Calculated properties

According to HSE06@PBE, Br₆K₂Se (space group Fm-3m, #225) has a calculated Eg of 2.43 eV.
According to PBE, LiNaTe₄Zn₃ (space group P-43m, #215) (1/1 SL) has a CBM effective mass of 0.10 m₀.
According to MACE-MPA-0+D3(BJ) (machine-learned potential), As₂Ca₂OSr₂ (space group I4/mmm, #139) (1/1 SL) has a bulk modulus K of 56 GPa.
According to GW (G0W0 from PBE), MoTeSe (space group R3m) has a calculated Eg of 0.81 eV.